First-principles data

Crystal; Symmetry; System; Functional; Remark; Energy of substitution [eV]
Zr3AlC2 MAX phase; -; point defect Ti_Zr (3-fold site), 1 out of 24; optB88-vdW; doubtful: it includes the strain energy of another functional's geometry; 0.16
zincblende indium antimonide; #216; point defect Al_In, 1 out of 16; PBEsol; -; -0.03
hexagonal Y2LuScO6; #187; point defect Cl_O (next to 3 Lu), 1 out of 18; WC; doubtful: it includes the strain energy of another functional's geometry; 5.68
tetragonal LaScP; #139; point defect Mg_Sc, 1 out of 10; r²SCAN+SOC; doubtful: it includes the strain energy of another functional's geometry; 0.20